{"compound": "methylated amorphous SiO2 (a model of SiOCH), with 2.8 Si-CH3 and 1.4 OH per nm²", "system": "reaction [C9H17N2]* + Ru(tmm)(CO)3 → [C9H17N2]Ru(tmm)(CO)2* + CO (Ru(tmm)(CO)3 = tricarbonyl(trimethylenemethane)ruthenium) at a full inhibitor layer of 1,3-diisopropylimidazol-2-ylidene (bound by IiPr + H* → C9H17N2*; 0.7 per nm²), 1.45 nm² cell, gas at 10 Pa", "method": "transition-state theory on rev-vdW-DF2//r²SCAN+rVV10", "remark": "not checked against measurements; a higher saddle may lie on the way; a product has no bond to the surface, and might desorb; an upper limit; assumes that the by-product leaves freely; from a constrained structure, not a true saddle; one patch of a glass that a learned potential made; the final products' energy is unknown; the slab may have a lower form; with estimated vibrations", "log10 of the site-normalised net rate (s⁻¹) at 150 °C, parallel reactions not considered": -25.5, "log10 of the site-normalised net rate (s⁻¹) at 250 °C, parallel reactions not considered": -20.8, "log10 of the site-normalised net rate (s⁻¹) at 350 °C, parallel reactions not considered": -17.5}
{"compound": "W(110), with half a layer of O in threefold hollows (2×1)", "system": "reaction MoOCl4 → MoOCl3* + Cl*, 1.13 nm² cell, gas at 10 Pa", "method": "transition-state theory on rev-vdW-DF2//r²SCAN+rVV10", "remark": "this method missed its lab check on sticking probabilities; a structure isn't fully relaxed; includes a rearrangement of the surface; with estimated vibrations", "log10 of the site-normalised net rate (s⁻¹) at 150 °C, parallel reactions not considered": 4.2, "log10 of the site-normalised net rate (s⁻¹) at 250 °C, parallel reactions not considered": 4.2, "log10 of the site-normalised net rate (s⁻¹) at 350 °C, parallel reactions not considered": 4.1, "log10 of the site-normalised net rate (s⁻¹) at 450 °C, parallel reactions not considered": 4.1}
{"compound": "Ru(0001) (clean surface)", "system": "reaction RuO4 → RuO3* + O* at a full inhibitor layer of butanoic acid (bound by nPrCOOH → C4H7O2* + ½ H2; 6.3 per nm²), 1.57 nm² supercell", "method": "r²SCAN+rVV10", "remark": "not checked against measurements; from a constrained structure, not a true saddle; the inhibitors move aside, over an unknown barrier; the top may be a constrained point on the way into the layer", "saddle-point energy relative to the isolated reactants [eV]": 1.70, "change in transition-state energy on inhibition, inhibited minus uninhibited, most favourable site on each surface [eV]": 6.97}
{"compound": "amorphous HfO2 surface with an OH density of 6.7 nm⁻²", "system": "reaction [C6H6N]* + GaCl3 → Cl* + [C6H6N]GaCl2 at a full inhibitor layer of aniline (bound by aniline + OH* → C6H6N* + H2O; 4.2 per nm²), 1.19 nm² surface unit cell, gas-phase pressure of 10 Pa", "method": "transition-state theory on HSE06-D3(BJ)//r²SCAN+rVV10", "remark": "not checked against measurements; in the adsorbed product the ligand only bridges to the surface; one patch of a glass that a learned potential made; with estimated vibrations", "kB T² d ln k_des/dT for the gaseous product at 250 °C [eV]": 1.16, "log10 of the desorption rate constant of the gaseous product in s⁻¹ at 250 °C": 8.4}
{"compound": "clean (100)-oriented TiN surface", "system": "reaction Ru(tmm)(CO)3 → Ru(tmm)(CO)2* + CO* (Ru(tmm)(CO)3 = tricarbonyl(trimethylenemethane)ruthenium) at a full inhibitor layer of (dimethylamino)dimethyl(octyl)silane (bound by SiMe2(nOct)(NMe2) → SiC12H28N* + ½ H2; 1.1 per nm²), 1.78 nm² supercell", "method": "rev-vdW-DF2//r²SCAN+rVV10", "remark": "not checked against measurements; other bonds change too", "reaction energy to the adsorbed products, relative to the separated reactants [eV]": -0.32}
{"compound": "Cu(111) (clean surface)", "system": "HfCl4 adsorbed on a full inhibitor layer of acetic acid (bound by AcOH → C2H3O2* + ½ H2; 6.7 per nm²), 1.48 nm² supercell", "method": "transition-state theory on r²SCAN+rVV10", "remark": "not checked against measurements; the inhibitors move aside, over an unknown barrier; with estimated vibrations", "log₁₀ of the Arrhenius prefactor for desorption of the intact molecule, in s⁻¹, at 250 °C": 16.8, "log10 of the molecular desorption rate constant in s⁻¹ at 250 °C": 7.3, "log10 of the molecular desorption rate constant in s⁻¹ at 350 °C": 8.8}